Q: What does r²SCAN+rVV10 give for a surface Hf atom (bonded to 4 F and 4 O; 2.2 Å below the adsorbate-free surface's top heavy atom) beside intact adsorbed XeF2 on fluorinated (-111) face of monoclinic-phase HfO2 carrying 18.3 fluorine atoms per square nanometer (coverage 0.76 × 10¹⁴ cm⁻²) (remark: the surface is metastable, as it has a lower form; a bond of the surface opens)?
A: The distance from Hf to its nearest bonded F neighbour is 1.90 angstrom, the largest bond length d(Hf–F) is 2.24 angstrom, the distance from Hf to its nearest bonded O neighbour is 2.09 angstrom and the largest bond length d(Hf–O) is 2.41 angstrom.